First-principles data

α′-Ag3In (space group Pm-3m), uniaxially strained by +1% along [111] / WC (remark: doubtful: the k-mesh, or the interpolation on it, may be too coarse) / lowest optical phonon at the zone centre (negative if imaginary): 97.85 cm⁻¹
trigonal selenium (space group P3121) / rev-vdW-DF2 / lowest optical phonon at the zone centre (negative if imaginary): 121.9 cm⁻¹ / mean lattice thermal conductivity at 300 K: 2.908 W/(m K) / lattice thermal conductivity across the c axis at 300 K: 1.735 W/(m K) / lattice thermal conductivity along the c axis at 300 K: 5.256 W/(m K) / mean lattice thermal conductivity at 300 K with a single isotope of each element: 2.967 W/(m K); vs lab value: thermal conductivity = 2.04 W/(m K) (hexagonal, 298 K), thermal conductivity = 1.31 W/(m K) (gray (trigonal), in the basal plane, 298 K), thermal conductivity = 4.52 W/(m K) (gray, along c, 300 K)
rhombohedral MgCd3S2Se2 (space group R3m), +1% isotropic strain within the (0001) plane / r2SCAN meta-GGA / lowest optical phonon at the zone centre (negative if imaginary): 46.65 cm⁻¹
hexagonal intermetallic PtAg (space group P-6m2) / r2SCAN meta-GGA / lowest optical phonon at the zone centre (negative if imaginary): 59.54 cm⁻¹ / resistivity from phonons at 300 K (in the basal plane): 4.374 μΩ cm / resistivity from phonons at 300 K (along c): 4.553 μΩ cm / electron-phonon coupling constant λ: 0.234 / electrons' mean free path at 300 K: 23.39 nm